DFT results

formula & space group & case & theory & result \\
\hline
HgBe$_3$Te$_3$S & R3m, rhombohedral & - & GGA-PBEsol & formation energy per atom -0.33 eV/atom \\
Zn$_3$Cd$_2$S$_2$Te$_3$ & Cm, monoclinic & Cd-site In (In$_\text{Cd}$) (next to 4 Te), 1 in 6 & LDA & calculated energy gap between occupied and unoccupied states 0.000 eV \\
Cd$_3$BeS$_2$Te$_2$ & R3m, rhombohedral & (11$\bar{2}$0) slab, 8.4 Å film & HSE12 & conduction band minimum below the vacuum level 3.57 eV \\
LaIrSbO & P4/nmm & (100) surface, 8.4 Å film & HSEsol+SOC & density of states within about 0.2 eV of the Fermi energy 0.183 states/eV per atom \\